Calculated properties

When Hf(HN(CH3)2)(N(CH3)2)3(NH2) adsorbed on Hf/N-terminated HfN(100) is calculated with RPBE//rev-vdW-DF2 (remark: the same calculation in rev-vdW-DF2 missed its lab check; the program warned about an electronic state), the formation energy taking Hf(s), CH₄(g), NH₃(g) and H₂(g) as the reference states is 6.80 eV. When an O atom (bonded to H and C, and to Hf of the surface; donating an H bond to O) of intact adsorbed hexafluoroacetylacetone (enol) on amorphous HfO₂ with 6.7 OH groups/nm² (surface coverage 0.84 nm⁻²) is calculated with r2SCAN on r2SCAN+rVV10 geometries (remark: one small patch, and a learned potential made the glass; at best metastable, as a reacted form is lower; a bond of the surface opens), the Q_Bader of O (ground state) is -1.25 e, the Bader atomic charge q(O) in the core-hole final state, hole charge counted is -0.82 e and the Bader electrons gained by the adsorbate upon core-hole creation (overestimates the charge transfer) is 0.24. We ran HSE06 ΔSCF on a Si atom (bonded to 2 O at 1.62 to 1.64 Å and 2 Si at 2.34 to 2.39 Å; 0.5 Å into the Si from the Si/SiO2 interface at the channel's upper face) in a stack of Al₂O₃/SiO₂ gate stack on Si(001) (remark: atoms' shifts narrowly missed their lab check; one small model of the interface; the frozen core made Si's shifts 12% too large in test molecules) and found that its Si 2p binding energy shift relative to the average inside the Si layer is 1.78 eV. When one He atom on free-standing pristine monolayer InSe is calculated with transition-state theory on HSE06-D3(BJ) on r2SCAN+rVV10 geometries (remark: not checked against measurements; rough, by a factor of ten or more; no tunnelling), the per-pore rate of crossing the membrane barrier as log₁₀(r/s⁻¹), from the free gas at 25 °C and 1 bar is -16.1 and the per-pore rate of crossing the membrane barrier as log₁₀(r/s⁻¹), from the free gas at 400 °C and 1 bar is -3.3. We ran PBE0-D3(BJ)//ωB97X-D3(BJ) on the gas-phase dissociative electron attachment e⁻ + acnac → CH3C(O)CHC(CH3)N⁻ + CH3 (parent molecule: the neutral radical of the 4-methylamino-3-penten-2-onato ligand) (remark: not checked against measurements) and found that its 0 K thermochemical threshold energy is 0.84 eV. When the etch step *CuI + *I → CuI2(g) (the Cu is an adatom, and takes I from the terrace) on Cu(100) with 3.9 I per nm² on its terrace (1.01 nm² cell) is calculated with rev-vdW-DF2//r2SCAN+rVV10 (remark: not checked against measurements; its electronic state is in doubt; the open-shell product is less sure), the overall activation barrier including product desorption (maximum energy increase from any state to a subsequent one) is 3.26 eV. When the SiH₂Cl₂–TiSi₂(131) adsorption system (Strukturbericht C54 substrate, Si/Ti termination, Miller indices in the a < b < c setting) is calculated with optB88-vdW//rev-vdW-DF2 (remark: the same calculation in rev-vdW-DF2 missed its lab check on binding energies; some starts fell apart, so it may be short-lived), the harmonic ΔG_ads at 200 °C, 10 Pa is -0.38 eV, the harmonic ΔG_ads at 300 °C, 10 Pa is -0.14 eV and the harmonic ΔG_ads at 400 °C, 10 Pa is 0.11 eV. We ran unimolecular rate theory on CCSD(T)//PBE0-D3(BJ) on gaseous Ir(hfac)(CO)2 (10 Pa in 100 Pa of N2, hfac: hexafluoroacetylacetonate) (remark: the same calculation in ωB97M-V missed its lab check on main-group rates) and found that its log10 of the upper-bound overall first-order rate of one-step unimolecular decomposition in s⁻¹ at 100 °C is -21.4, its log10 of the upper-bound overall first-order rate of one-step unimolecular decomposition in s⁻¹ at 200 °C is -13.0, its log10 of the upper-bound overall first-order rate of one-step unimolecular decomposition in s⁻¹ at 300 °C is -7.5, its log10 of the upper-bound overall first-order rate of one-step unimolecular decomposition in s⁻¹ at 400 °C is -3.6 and its temperature for an upper-limit total one-step unimolecular decomposition rate of 0.01 s⁻¹ is 455 °C. We ran RPBE ΔSCF on r2SCAN+rVV10 geometries on a C atom (bonded to 3 H and O) of gaseous methanol (MeOH) (molecule in isolation) and found that its C 1s photoelectron peak position on a vacuum-referenced binding-energy scale calibrated with one experimental line is 292.44 eV and its C 1s binding energy shift relative to C bonded to 4 H in gas-phase CH₄ is 1.59 eV. When the reaction Si* + F* + C2H6(g) → Si(C2H5)* + HF(g) at a top Si atom (originally bonded to 3 O and 1 F) on a-SiO₂ surface, F surface density 4.1 nm⁻² (1.45 nm² surface cell) is calculated with rev-vdW-DF2//r2SCAN+rVV10 (remark: not checked against measurements; one patch of a glass that a learned potential made), the energy of reaction for ligand uptake is 1.33 eV. When the band of the bend of NH bonded to two Si (mixed with the antisymmetric Si-N stretch of NH bonded to two Si; the higher in wavenumber of 2 such; one mode per cell) at the reacting site after the step N-H* + MoF6 → N-MoF5* + HF on β-Si₃N₄(0001) (NH₂: 6.0 nm⁻², NH: 6.0 nm⁻²) (cell area 1.5 nm²) is calculated with r2SCAN+rVV10 (remark: such values missed their lab check in r2SCAN+rVV10; the product may have lower forms), the ω_harm is 1193 cm-1 and the harmonic frequency with H replaced by D is 1053 cm-1. When splitting of Si(OH)F₂–CH₃ (a cluster mimicking low-k organosilica) at the Si–C bond by HF under aqueous conditions (3 extra explicit H2O, [etchant] = 1 M, associative alternative to the lowest pathway found) is calculated with DLPNO-CCSD(T)/CBS//B3LYP-D4 plus ωB97M-V/SMD solvation (remark: this method missed its lab check), the maximum Gibbs energy rise from the reactants or any minimum to a later transition state at 25 °C is 157.0 kJ mol⁻¹.